First-principles data

According to TASK, an N dangling bond (backed by two Si) with Se in place of the N near the interface of Si3N4 on the polar faces of Al0.25Ga0.75N (3.3 Å into the amorphous Si3N4 from interface 1, the metal face, (0001), of Al0.25Ga0.75N against Si3N4) (remark: one site in one model; one charge is only metastable; the glass itself may hold the carrier; the carrier is trapped on other atoms nearby; the same calculation in HSE06 missed its lab check) has an energy of the +1/0 transition level relative to the valence-band edge of Al0.25Ga0.75N of 0.43 eV.
At the HSE06 level, a nitrogen dangling bond with three Ga neighbours plus an added F atom, near the interface of SiO2 grown on the polar faces of Al0.25Ga0.75N (1.1 Å deep in Al0.25Ga0.75N, interface 2, N-face (000-1) Al0.25Ga0.75N/SiO2) (remark: one site in one model; a metastable level; a lower structure may be missing; the carrier is trapped on other atoms nearby; this method missed its lab check) shows an energy of the +1/0 transition level relative to the valence-band edge of Al0.25Ga0.75N of 0.77 eV.